First-principles data

Formula	Symmetry	Method	Remark	Energy of mixing from Ca3Hg2As4 and Ca3Hg2P4 in the C2/m structure [meV/atom]
monoclinic Ca3Hg2As2P2	Cm	r2SCAN+SOC	doubtful: it includes the strain energy of another functional's geometry	8.021